Computed values

- hydroxylated bixbyite In2O3 (111) bearing 3.4 bridging OH/nm², reaction O-H* + SiCl4 → O-SiCl3* + HCl (first ligand exchange), 1.78 nm² cell: r²SCAN+rVV10 (remark: includes a rearrangement of the surface) ZPE correction to the pre-reaction adsorption energy 0.04 eV